According to r2SCAN+rVV10, Ge4SSe2Te (#6) (ordering with Pm symmetry, 67% of pairs unlike) has a volume of 24.2 Å³/atom.
According to DFT (PBE), K4NaCl5 (R-3m) (+1.2% biaxial strain in the (0001) plane) has an energy relative to the unstrained cell of 0.707 meV/atom and a mean in-plane stress, positive in tension of 0.322 GPa.